Calculated properties

| crystal | space group | system | functional | remark | result |
|---|---|---|---|---|---|
| Lu<sub>6</sub>As<sub>3</sub>Sb<sub>2</sub>Bi | C2/m | - | SevenNet-0 (machine-learned potential) | - | energy of formation -1.19 eV per atom |
| InGa<sub>2</sub>Al<sub>3</sub>As<sub>6</sub> | P3m1 | +0.8% [11-20] uniaxial strain | HSE | - | calculated smallest direct gap 1.335 eV; hole mass (harmonic mean over directions) 0.278 m_e; energy relative to the unstrained cell 0.087 meV/atom; uniaxial stress, positive in tension 1.194 GPa |
| chalcopyrite CuBSe<sub>2</sub> | I-42d | (100)-plane biaxial strain: +0.5% | PET-OMat-S (machine-learned potential) | - | energy relative to the unstrained cell 0.350 meV/atom; mean in-plane stress, positive in tension 0.655 GPa |
| CdClI | P2/m | - | MACE-MPA-0+D3(BJ) (machine-learned potential) | - | volume 30.2 Å³ per atom |
| Ta<sub>5</sub>Mn<sub>4</sub>Rh | P4/mmm | - | r²SCAN | doubtful: two programs disagree under PBEsol | density of states within about 0.2 eV of the Fermi level 0.569 states/eV per atom |
| Mn<sub>2</sub>CuF<sub>6</sub> | P4<sub>2</sub>/mnm | - | r²SCAN | - | largest spin moment on one atom 4.560 μB |
| C<sub>8</sub>H<sub>6</sub>N<sub>2</sub>O<sub>2</sub>Se<sub>4</sub> | P-1 | cell parameters taken from C<sub>8</sub>H<sub>6</sub>N<sub>2</sub>O<sub>2</sub>S<sub>4</sub> | HSE06+D3(BJ) | - | calculated band gap 1.12 eV |
| Fe<sub>3</sub>GaN | Cmcm | - | LDA (VWN) | - | density of states within about 0.2 eV of the Fermi level 0.916 states/eV per atom; spin polarisation near the Fermi level -56.15 %; largest spin moment on one atom 1.749 μB |
| HfOI<sub>2</sub> | R3m | P = 1 GPa | rev-vdW-DF2 | - | onset of strong absorption (10 per μm) 2.556 eV; reflectance at 589 nm 28.82 %; refractive index at 589 nm 3.312; extinction coefficient at 589 nm 0.137; refractive index at 193 nm 1.976; extinction coefficient at 193 nm 1.568 |
| TaCu<sub>5</sub> | P-62m | - | BEEF-vdW | - | density of states within about 0.2 eV of the Fermi level 0.463 states/eV per atom |
| In3Al2N3As2 | Cm | - | r²SCAN | - | density of states within about 0.2 eV of the Fermi level 0.052 states/eV per atom |
| FeAuPdMn | I-4m2 | - | PET-OMat-S (machine-learned potential) | - | bulk modulus 67 GPa |